Relaxed structures from a DFT study of a recoiling P atom in GaP (F-43m); bonded to 4 Ga, 144-atom cell at 0 K, 33° from pointing at a bonded neighbour, on a line that passes 0.6 Å from the P atom 3.8 Å ahead

They can include metastable forms, forms that only their symmetry keeps from distorting, and reference structures, such as a clean host or a free molecule. Many lattices were held, and may come from another functional. Learned potentials proposed many of the starting structures, and made any amorphous part.

A supercell after a recoil (72 Ga and 72 P atoms), relaxed in r2SCAN:
144
Lattice="10.9336 -8.2002 -8.2002 10.9336 -8.2002 8.2002 -10.9336 -8.2002 8.2002" pbc="T T T"
Ga 8.207 -8.259 -5.516
Ga 11.007 -10.983 -5.403
P 6.832 -9.615 -4.141
P 12.432 -9.672 -3.951
Ga 8.19 -10.992 -2.77
Ga 5.457 -8.263 -2.778
Ga 10.956 -8.252 -2.772
Ga 13.909 -11.033 -2.413
P 6.815 -12.363 -1.411
P 12.242 -12.399 -1.379
P 4.092 -9.625 -1.409
P 9.558 -9.617 -1.413
P 6.809 -6.891 -1.408
P 4.098 -4.163 -1.417
Ga 2.724 -8.251 -0.056
Ga 8.197 -8.248 -0.056
Ga 2.738 -13.739 -0.023
Ga 8.18 -13.73 -0.039
Ga 5.461 -10.979 -0.032
Ga 10.95 -10.956 -0.043
Ga 5.454 -5.519 -0.037
Ga 2.742 -2.807 -0.033
Ga 0.067 -0.079 -0.017
Ga 13.409 -13.763 0.133
P 12.504 -9.568 1.098
P 6.805 -15.095 1.34
P 17.783 -15.089 1.3
P 9.563 -12.351 1.308
P 14.986 -12.437 1.267
P 4.093 -12.345 1.332
P 1.351 -9.605 1.307
P -1.441 -6.916 1.286
P 4.078 -6.877 1.33
P 1.291 -4.152 1.285
P 12.139 -15.179 1.445
P 1.397 -15.113 1.37
P -1.319 -12.333 1.368
P 6.828 -9.59 1.35
P -1.301 -1.423 1.376
Ga -2.873 -10.994 2.563
Ga 13.673 -10.989 2.6
Ga -0.084 -8.28 2.648
Ga 2.589 -5.564 2.611
Ga 13.66 -16.484 2.7
Ga 0.026 -13.727 2.718
Ga 5.457 -13.715 2.702
Ga 16.387 -13.745 2.657
Ga 2.728 -10.954 2.675
Ga 8.211 -10.993 2.676
Ga 5.445 -8.215 2.723
Ga -2.75 -5.521 2.682
Ga 2.743 -16.486 2.773
Ga 8.054 -16.478 2.804
Ga 10.838 -13.734 2.752
P 9.744 -9.707 3.942
P 7.15 -6.966 3.94
P 15.035 -15.108 4.041
P -4.133 -12.37 4.023
P 12.33 -12.382 4.01
P 1.347 -12.298 4.046
P 6.825 -12.333 4.046
P -1.486 -9.643 3.978
P -4.137 -6.918 4.001
P 1.271 -6.926 4.031
P 3.881 -4.112 3.955
P 12.298 -17.831 4.075
P -1.364 -15.096 4.059
P 4.086 -15.055 4.079
P 9.488 -15.106 4.109
P 4.078 -9.59 4.092
P -1.379 -4.162 4.065
P 6.623 -17.771 4.266
Ga 13.664 -19.206 5.431
Ga 8.231 -19.114 5.359
Ga 10.929 -16.444 5.431
Ga -2.766 -13.74 5.404
Ga 2.714 -13.656 5.382
Ga 8.142 -13.712 5.441
Ga 13.68 -13.732 5.399
Ga -5.486 -10.995 5.397
Ga -0.133 -11.021 5.371
Ga 5.475 -10.976 5.431
Ga 11.004 -11.044 5.409
Ga 2.517 -8.379 5.412
Ga 8.426 -8.4 5.367
Ga -2.786 -8.264 5.394
Ga -5.482 -5.541 5.402
Ga -0.048 -5.544 5.43
Ga 4.546 -5.645 5.457
Ga 5.072 -16.371 5.81
P 6.665 -6.163 5.908
P 1.394 -15.048 6.739
P 7.027 -20.579 6.759
P 12.307 -20.576 6.799
P 9.567 -17.806 6.792
P 6.782 -15.053 6.815
P 12.297 -15.071 6.782
P -1.426 -12.38 6.785
P 4.102 -12.331 6.787
P 9.549 -12.342 6.763
P 1.201 -9.709 6.809
P -4.133 -9.63 6.783
P 6.894 -9.61 6.75
P 12.333 -9.644 6.783
P -6.841 -6.903 6.789
P -1.419 -6.915 6.786
P 3.671 -7.075 6.987
Ga 5.033 -19.363 7.67
Ga 3.087 -16.372 7.775
Ga 10.936 -19.19 8.142
Ga 8.1 -16.496 8.132
Ga 0.037 -13.707 8.106
Ga 10.868 -13.738 8.126
Ga 2.718 -10.978 8.139
Ga 5.489 -8.215 8.079
Ga 8.329 -21.944 8.232
Ga 5.492 -13.655 8.194
Ga -2.776 -10.994 8.16
Ga 8.244 -10.961 8.179
Ga -5.492 -8.274 8.175
Ga -0.119 -8.295 8.198
P 6.613 -17.962 9.265
P -1.29 -15.106 9.452
P 4.109 -15.053 9.486
P -4.11 -12.365 9.548
P 1.364 -12.34 9.51
P 6.854 -12.298 9.541
P 4.105 -9.6 9.487
P -6.836 -9.654 9.568
P -1.479 -9.639 9.599
Ga 0.152 -16.478 10.75
Ga 5.449 -16.506 10.778
Ga -2.584 -13.672 10.785
Ga 2.736 -13.717 10.865
Ga 0.009 -10.969 10.879
Ga 5.451 -10.96 10.889
Ga -5.443 -10.999 10.962
P 4.095 -17.838 12.208
P 1.388 -15.098 12.225
P 4.096 -12.352 12.246
P -1.326 -12.335 12.251
Ga 2.748 -16.471 13.597
Ga 0.028 -13.741 13.615
P -1.288 -15.132 14.998
